{"compound": "Cd1 Ge3 In6 Mg2 P12", "space_group": "#121", "method": "r2SCAN", "ρ [g/cc]": 4.16, "formation energy ΔE_cp relative to the most competing phases [meV atom⁻¹]": 7, "E_coh [eV/atom]": 3.31}
{"compound": "La2 O5 V1", "space_group": "#62", "method": "r2SCAN+U", "ρ [g/cc]": 5.52, "formation energy ΔE_cp relative to the most competing phases [meV atom⁻¹]": 7}